First-principles data

According to dielectric-dependent PBE0, GaN with an amorphous Al0.8Nd0.2O0.91N0.39 overlayer (remark: a learned potential made the glass; 4f levels left out) has a theoretical insulator bandgap Eg of 4.78 eV.
According to dielectric-dependent PBE0, 4H-SiC with an amorphous LaPO4 overlayer (remark: a learned potential made the glass) has a theoretical insulator bandgap Eg of 7.50 eV.
According to dielectric-dependent PBE0, 4H-SiC with an amorphous Al0.6Si0.4O1.03N0.44 overlayer (remark: a learned potential made the glass) has a theoretical insulator bandgap Eg of 6.30 eV.
At the dielectric-dependent PBE0 level, 4H-SiC with an amorphous Al0.5Si0.5O1.27N0.32 overlayer (remark: a learned potential made the glass) shows a theoretical insulator bandgap Eg of 6.89 eV.
According to dielectric-dependent PBE0, 4H-SiC with an amorphous Sc0.8Al0.2O1.5 overlayer (remark: a learned potential made the glass) has a theoretical insulator bandgap Eg of 6.04 eV.
According to dielectric-dependent PBE0, 4H-SiC with an amorphous Ba0.6Si0.4O1.02N0.25 overlayer (remark: a learned potential made the glass) has a theoretical insulator bandgap Eg of 4.36 eV.
According to dielectric-dependent PBE0, GaN with an amorphous P0.8Al0.2O2.3 overlayer (remark: a learned potential made the glass) has a theoretical insulator bandgap Eg of 9.46 eV.
At the dielectric-dependent PBE0 level, 4H-SiC with an amorphous Al0.8Hf0.2O1.6 overlayer (remark: a learned potential made the glass) shows a theoretical insulator bandgap Eg of 7.08 eV.
According to dielectric-dependent PBE0, 4H-SiC with an amorphous La0.6Al0.4O1.09N0.27 overlayer (remark: a learned potential made the glass) has a theoretical insulator bandgap Eg of 4.43 eV.
According to dielectric-dependent PBE0, GaN with an amorphous LaPO4 overlayer (remark: a learned potential made the glass) has a theoretical insulator bandgap Eg of 7.50 eV.
According to dielectric-dependent PBE0, 4H-SiC with an amorphous P0.7Zr0.3O2.35 overlayer (remark: a learned potential made the glass) has a theoretical insulator bandgap Eg of 8.22 eV.
According to dielectric-dependent PBE0, 4H-SiC with an amorphous P2Zr2O9 overlayer (remark: a learned potential made the glass) has a theoretical insulator bandgap Eg of 7.61 eV.
At the dielectric-dependent PBE0 level, GaN with an amorphous SixGe1−xO2 (x = 0.6) overlayer (remark: a learned potential made the glass) shows a theoretical insulator bandgap Eg of 8.54 eV.
According to dielectric-dependent PBE0, 4H-SiC with an amorphous Y0.6Si0.4O1.24N0.31 overlayer (remark: a learned potential made the glass) has a theoretical insulator bandgap Eg of 5.49 eV.
At the dielectric-dependent PBE0 level, GaN with an amorphous HfxTi1−xO2 (x = 0.8) overlayer (remark: a learned potential made the glass) shows a theoretical insulator bandgap Eg of 5.59 eV.